Formula, Space group, Functional, Result
SnY12Si4S28, No. 1, r2SCAN with spin–orbit coupling, valence spin splitting 7 meV; conduction spin splitting 0.00 meV
Al3Zn2Ag7, No. 10, r2SCAN, resistivity times mean free path along worst axis 14.8 ×10⁻¹⁶ Ω m²